DFT results

formula; symmetry; case; theory; result
ZrWC₂; Pmm2, No. 25; uniaxially strained by -3% along [001]; r2SCAN; "D(E) averaged from about 0.2 eV below to about 0.2 eV above EF 0.666 states/eV per atom; ⟨vF⟩ 3.172 10⁵ m/s; E_strained − E_unstrained 13.96 meV per atom; uniaxial stress (tension positive) -12.28 GPa"
Ag₂CuSn; Pm, No. 6; uniaxially strained by +1.2% along [010]; LDA; D(E) averaged from about 0.2 eV below to about 0.2 eV above EF 0.290 states/eV per atom
RuZrTiN₃; P3m1, No. 156; -; RPBE; D(E) averaged from about 0.2 eV below to about 0.2 eV above EF 0.392 states/eV per atom
hexagonal close-packed Ir; -; -; WC; D(E) averaged from about 0.2 eV below to about 0.2 eV above EF 1.230 states/eV per atom